Simulation summary

| Formula | Space group | Method | Remark | Energy of mixing from SbAgSe2 and AsAgSe2 in the R-3m structure [meV/atom] |
|---|---|---|---|---|
| SbAs3Ag4Se8 | R-3m | r2SCAN+D3(BJ) | doubtful: the cell and its end members may not have kept one structure | 9.090 |